{"compound": "tetragonal Sr2CaNSb", "space_group": "P4/mmm", "method": "PET-OMAD-S (machine-learned potential)", "remark": "doubtful: the cell and its end members may not have kept one structure", "formation energy referenced to the Pm-3m phases of Ca3NSb and Sr3NSb [meV per atom]": 13.86}